Calculated properties

## NiAs-type SnCu, (11-20) surface plane, slab thickness = 8.2 Å
GGA-PBE results
E_vac − EF: 4.5 eV

## HfN in P63/mmc, (10-10) surface, 10.8 Å film
GGA-PBE results
E_vac − EF: 3.1 eV
experimental value: HfN (Fm-3m): work function 3.7 eV

## dhcp palladium, (10-10) surface plane, slab thickness = 7.1 Å
rSCAN results
E_vac − EF: 5.3 eV
experimental value: Pd (Fm-3m): work function 5 eV (polycrystal, preferred literature value)

## Pt1 Y2 Zn1 in P4/mmm, (110) surface plane, slab thickness = 5.0 Å
r²SCAN results
E_vac − EF: 3.3 eV

## Si5C3 in Cm, (010) surface, 8.0 Å film
PBE+D3(BJ) results
remark: doubtful: the cells may differ in a second way, such as a distortion that only some of them made, so their differences needn't come from the stated change
E_vac − EF: 4.5 eV

## CoPt2NiSi2 in R3m, (11-20) surface, 3.9 Å film
LDA results
E_vac − EF: 4.7 eV

## Pt2Mo-type VNi2, (001) surface plane, slab thickness = 3.8 Å
r²SCAN results
E_vac − EF: 5.0 eV

## Hf5 Zr1 in P-6m2, (11-20) surface plane, slab thickness = 9.5 Å
r²SCAN results
E_vac − EF: 3.2 eV

## NbP (niobium phosphide) in I41md, (110) surface plane, slab thickness = 3.5 Å
GGA-PBEsol results
E_vac − EF: 4.4 eV

## θ-Al2Cu in I4/mcm, (100) surface, 6.1 Å film
r²SCAN results
E_vac − EF: 4.7 eV

## Ni1 W1, (110)-oriented film, approx. thickness 9 Å, Mn instead of the outermost W
GGA-PBE results
E_vac − EF: 4.3 eV

## beta-tungsten diphosphide, (010) surface plane, slab thickness = 5.6 Å
GGA-PBE results
E_vac − EF: 5.0 eV

## FeNiB2, (010) film, about 9 Å thick (on the ordered crystal's own axes), with Pd for the outermost Fe
LDA results
E_vac − EF: 5.4 eV

## Cr1 Mn2 O6, vanadium substituting for Cr in a sheet, on 1 of 4 sublattice sites
GGA-PBEsol results
E_vac − EF: 7.2 eV

## ZrC (zirconium carbide), (001)-oriented film, approx. thickness 9 Å, Hf instead of the outermost Zr
GGA-PBEsol results
E_vac − EF: 4.1 eV

## TiTaSi4 in C2/m, (110) surface, 10.2 Å film
GGA-PBEsol results
E_vac − EF: 3.7 eV

## Si2 Ta1 Ti1, (100)-oriented film, thickness ≈ 7 Å, indices referred to the ordered cell, Nb substituted for the outermost Ti
SCAN results
E_vac − EF: 4.1 eV

## Ti (titanium), (001)-oriented film, approx. thickness 12 Å, Fe instead of the outermost Ti
GGA-PBE results
E_vac − EF: 4.1 eV

## α-MnTe in P63/mmc, (11-20) surface, 8.4 Å film
GGA-PBE results
remark: not the ground state
E_vac − EF: 4.7 eV
experimental value: MnTe (P63/mmc): work function 5.14 eV (film, UPS)

## VSn2S6 in C2/m, sheet, 1 layer
PBE+D3(BJ) results
E_vac − EF: 6.0 eV

## Hf4 S10 Zr1, As_S (site 3 of 3) in a sheet, 5% As-doped
GGA-PBEsol results
E_vac − EF: 6.2 eV

## Pt (platinum) in Fm-3m, (001) surface plane, slab thickness = 9.9 Å
PBE+SOC results
E_vac − EF: 5.6 eV
experimental value: Pt (Fm-3m): work function 5.3 eV (in vacuum)

## C3 Hf1 Ta2 in I4/mmm, (001) surface plane, slab thickness = 6.7 Å
rev-vdW-DF2 results
E_vac − EF: 3.8 eV

## O3-sodium cobalt oxide, (11-20) surface plane, slab thickness = 7.2 Å
WC results
E_vac − EF: 3.1 eV